{"compound": "Cs2CaI2Br2", "space_group": "I4/mmm", "method": "HSEsol", "net moment [μB/atom]": 0.00}
{"compound": "Na2Ni3O6(O2)", "space_group": "P-1", "method": "r2SCAN+U", "net moment [μB/atom]": 0.08}
{"compound": "BaLa2S4", "space_group": "Cmcm", "system": "start: r²SCAN", "method": "GW (G₀W₀@r2SCAN)", "calculated band gap [eV]": 2.92}
{"compound": "Na2MnTeO6", "space_group": "P-31c", "method": "r²SCAN", "density [g/cm³]": 4.54, "energy above competing phases [meV/atom]": -64, "cohesive energy [eV/atom]": 4.23}
{"compound": "Ba9Mn2O9", "space_group": "I4/mmm", "method": "r²SCAN", "lead of parallel spins over the best other order [meV per magnetic atom]": -98.2}
{"compound": "ZrVGe", "space_group": "I4/mmm", "method": "GGA-PBE", "net moment [μB/atom]": 0.00}
{"compound": "ω-Ti", "system": "(11-20) facet", "method": "r²SCAN", "surface energy [J/m2]": 2.30, "measured": "Ti (phase not stated): mean surface energy = 1.7 J/m² (high temperature, printed temperature unit doubtful)"}
{"compound": "CsRb3F3", "space_group": "Pm-3m", "method": "r²SCAN", "energy of formation [eV/atom]": -2.36}